Calculated properties

Calculations on In3NSb2 (P3m1) with PET-MAD-S 1.6 (machine-learned potential) yield a formation energy of 0.1 eV/atom.

Calculations on EuMn2P2 (P-3m1) with DFT (PBEsol) yield a formation energy of -0.8 eV/atom.